Calculated properties

formula  symmetry  system  theory  remark  result
wurtzite GaN  -  substitutional Co impurity at the Ga site (CoGa), net magnetization 4 μB (q = 0), 3 μB (q = -1)  hybrid DFT (HSE06)  such values missed their lab check  FWHM at 0 K of the luminescence from electron capture by a centre of charge 0 0.44 eV; spectral width of the emission at T = 0 K (h⁺ capture, initial q = -1) 0.44 eV
Mo3Si  Pm-3n  H at an interstitial site (H_i), additional low-energy H_i geometry, neighbors Mo ×3 and Si ×1, nearest perfect-crystal Si site 1.75 Å away  DFT (r2SCAN)  -  QTAIM atomic charge q(H) -0.53 e; volume of the H atom's Bader basin 3.5 Å³
CoSi2  Fm-3m  Pt on Co's site, rich limits set by the pure elements or spontaneous vacancies, ignoring other compounds  RPBE on r²SCAN geometries  not checked against measurements  defect formation energy of dissolved Pt, Co-rich chemical potentials, bulk Pt reference -0.01 eV; defect formation energy of dissolved Pt, Si-rich chemical potentials, bulk Pt reference -1.25 eV
clean Ru(0001)  -  Se atom (bonded to 3 Ru of the surface) of reacted H2Se (split into Se (on Ru) and 2 × H (on Ru)), θ = 0.99 nm⁻²  RPBE ΔSCF on r²SCAN+rVV10 geometries  not checked against measurements; other products may be lower  Se 3d5/2 binding energy shift relative to Se bonded to 2 H in gas-phase H2Se, with the work function of the adsorbate-free surface added -3.58 eV
N solute at the Rh(111)∥bcc-Ta(110) CSL interface  -  one solute atom per 0.75 nm², with Ta strained -0.4% and -2.4% to fit a 6:5 surface-cell match at 19.5° rotation  DFT (r2SCAN)  not checked against measurements; an idealized interface, with no sites tried inside the Ta  min E_seg vs. interstitial solute in bulk Rh (E_seg < 0: segregation favored) -3.54 eV
gas-phase dissociative ionization e⁻ + Hf(NMe2)2(OEt) → Hf(NMe2)(OEt) + NMe2⁺ + 2 e⁻  -  -  B2GP-PLYP-D3(BJ)//ωB97X-D3(BJ)  not checked against measurements; a ground state's spin is unsure; the ion is taken intact, though it has a lower isomer  0 K thermochemical threshold energy 12.56 eV
α-quartz SiO2  -  defect pair of a substitutional Mg impurity at the Si site and H at an interstitial site (Mg_Si–H_i), net magnetization 1 μB (q = 0), 0 μB (q = -1)  DFT (r2SCAN)  such barriers missed their lab check, and real ones can be far lower  Marcus barrier for valence-band hole capture by the -1 charge state 0.06 eV
Si-I  -  defect pair of a substitutional B atom and a substitutional Ge atom (BSi–GeSi), charge -1, C3v symmetry, local vibrational mode: the 2nd highest of 2  RPBE at r²SCAN's lattice  -  harmonic mode frequency ω (64-site supercell, Brillouin zone sampled at one point) 543 1/cm
H-occupied O vacancy in amorphous In-Ga oxide with In:Ga = 3:1  -  q = -1, H–Ga = 1.56 Å, H–In = 2.30 Å, nearest O at 2.67 Å from H  DFT (r2SCAN)  a learned potential made the glass; this method's wavenumbers just missed their lab check  ω_max of H (harmonic) 1876 1/cm; QTAIM charge of H -0.43 e
RhAl  Pm-3m  isolated [110] nanowire with a diameter of 0.8 nm, made, Al8Rh8 per period, 16 atoms in total  RPBE on rescaled r²SCAN geometries  -  DOS at EF 0.400 states/(eV atom)
clean W(110)  -  reaction HfI4 → HfI4* (between the inhibitors) at a full inhibitor layer of pyridine (bound by pyridine → C5H4N* + ½ H2; 4.7 per nm²), less one molecule per cell,, slab cell with a surface area of 1.48 nm²  rev-vdW-DF2//r²SCAN+rVV10  not checked against measurements; the inhibitors move aside, over an unknown barrier; the top may be a constrained point on the way into the layer  ΔETS (vs. separated reactants) -0.76 eV; surface reaction barrier starting from the adsorbed state 0.16 eV
4H-SiC  P6_3mc  carbon divacancy (VC–VC), C_k–C_k site pair, M(q = +1) = 1 μ_B, M(q = 0) = 0 μ_B  hybrid DFT (HSE06)  -  generalized coordinate change ΔQ, charge states +1/0 1.23 amu^½ Å; maximum atomic displacement between charge states +1 and 0 0.17 Å